Within r2SCAN ΔSCF on r2SCAN+rVV10 geometries, a C atom (in a molecule with no bond to the surface; bonded to H, 2 C and Ru; one of 10 alike) of intact adsorbed RuCp2 on (101) surface of α-cristobalite SiO$_{2}$ with a single-silanol density of 4.9 nm⁻² (coverage 0.61 per nm²) (remark: its lab check passed, but had no case like this) is found to have a BE(C 1s) relative to E$_{vac}$ of the surface prior to adsorption (single-line experimental calibration) of 290.22 eV.